monoclinic CaTlI3 (P2_1/m, #11) / r2SCAN+rVV10 / CBM effective mass: 0.63 m₀
rhombohedral HfPt2S6 (R-3, #148) / optB88-vdW / CBM effective mass: 1.06 m₀